Computed values

1. barium zirconium ruthenium oxide Ba2ZrRuO6 [C2/m, No. 12]: DFT (r2SCAN) largest spin moment on one atom 1.494 μB